r2SCAN predicts that TiAl<sub>3</sub>C<sub>3</sub> in P6<sub>3</sub>/mmc (remark: doubtful: the average over energy may be far from the value at the Fermi level itself, and can even change the other way) has a D(E) averaged from about 0.4 eV below to about 0.4 eV above E<sub>F</sub> of 0.214 states/eV per atom.
PBEsol gives La2FeAlO6 in R-3 (-1.5% biaxial strain in the (0001) plane) (remark: doubtful) a net magnetization of 0.10 μB per atom.